Σ7 (321)[-111] symmetric tilt grain boundary in bcc W, pulled along its normal at 0 K with the lateral lattice held, 60-site bicrystal 5.5 Å across at its narrowest with boundaries 13 Å apart, 450 eV cutoff, strain counted from the clean bicrystal's length
functional: r2SCAN meta-GGA
distance between the W-W neighbours that the load stretches most (at 0% strain): 2.84 Å
radius of the largest void, to the nearest nucleus (at 0% strain): 2.1 Å